Computed values

When CoNi2Si4Ge2 (Imm2) is calculated with LDA (remark: doubtful: it includes the strain energy of another functional's geometry), the energy of mixing from CoNi2Si6 and CoNi2Ge6 in the Immm structure is 28.58 meV/atom.